We ran r²SCAN on LaY$_5$Sb$_3$As$_3$ (Cm, No. 8) and found that its formation energy from the elements is -1.60 eV per atom.

When CoNi$_3$Cu$_2$(110) (P4mm, No. 99) (3.5-Å-thick slab) is calculated with GGA-PBEsol, the net spin moment is 0.61 Bohr magnetons per atom.

When Ge substituting for In (next to 1 As and 3 Sb) in In3AlAs2Sb2 (R3m) (1 in 12) is calculated with MS1 (remark: doubtful: it includes the strain energy of another functional's geometry), the ΔE$_{sub}$ is 0.77 eV.

We ran DFT-LDA on an Ag dopant on a Sr site (Ag$_\text{Sr}$) in antiperovskite Sr$_3$SnO (1 out of 24) (remark: doubtful: it includes the strain energy of another functional's geometry) and found that its ΔE$_{sub}$ is 1.94 eV.